Calculated properties

## reaction Mo(CH2CHCH2)Cp(CO)2* → Mo(CH2CHCH2)(CO)2* + (Cp)* on Mo(110) precovered with 4.6 H per nm², periodic surface cell of 1.75 square nanometres
optB88-vdW//rev-vdW-DF2 results
remark: the same calculation in rev-vdW-DF2 missed its lab check on clean surfaces' barriers; DFT didn't follow the whole path
saddle-point energy with respect to the gaseous reactant: -2.91 eV

## *BH3 → *BH2 + *H on Ru(0001) predosed with fluorine to 11.8 atoms nm⁻², periodic surface cell of 1.02 square nanometres
optB88-vdW//rev-vdW-DF2 results
remark: the same calculation in rev-vdW-DF2 missed its lab check on clean surfaces' barriers; the barrier may be too high, as the path starts above the reactants' lowest state; any barrier to entering the layer is left out
saddle-point energy with respect to the gaseous reactant: -0.05 eV